formula & symmetry & functional & total magnetic moment per atom [μB per atom] \\
\hline
MoCl4 & Cmmm & BEEF-vdW & 0.0 \\